Calculated properties

With r²SCAN+rVV10, we obtain for CsHgPuS₃ (Cmcm, orthorhombic) an E_hull of 0.0 meV/atom, a cohesive energy of 3.82 eV atom⁻¹, a density ρ of 6.45 g/cm3 and an energy of formation including the spin-orbit interaction of -1.400 eV atom⁻¹.

Calculations on Ba₈AsP₃I₄ (R-3m, rhombohedral) with r²SCAN+rVV10 yield an average net Bader charge per Ba atom of 1.36 e, an average net Bader charge per As atom of -1.87 e, an average net Bader charge per P atom of -1.90 e and an average net Bader charge per I atom of -0.82 e.

Calculations on AcAlF₆ (R-3m, rhombohedral) with DFT-HSE06 yield a computed Eg^dir of 9.85 eV, a computed Eg (with SOC) of 9.86 eV and a computed direct gap Eg,dir with spin-orbit coupling included of 9.86 eV.

Calculations on Zr₄AlC₂ (Cmcm, orthorhombic) with DFT-r2SCAN yield a spectral reflectance R(λ) at 450 nm of 43 %, a spectral reflectance R(λ) at 550 nm of 44 %, a spectral reflectance R(λ) at 633 nm of 42 % and a spectral reflectance R(λ) at 650 nm of 42 %.